Calculated properties

Crystal & Symmetry & System & Functional & Result \\
\hline
GaCd₂LiSe₂S₂ & Fmm2, No. 42 & - & DFT (r2SCAN) & calculated band gap Eg 2.05 eV \\
tantalum disilicide (TaSi₂) & P3₂12, No. 153 & Pt on the Si site (Pt_Si), substituted fraction x = 1/18 & hybrid DFT (HSE06) & substitution energy E_sub 0.54 eV \\
InScO₃ & R3, No. 146 & neutral O vacancy (V_O) (site 1 of 2), 40-atom cell, chemical potentials of the pure elements & r²SCAN+rVV10 & formation enthalpy 5.53 eV \\
SnGeSi₅C₃ & Cm, No. 8 & - & PET-MAD-S 1.6 (machine-learned potential) & average volume per atom 15.0 A^3/atom \\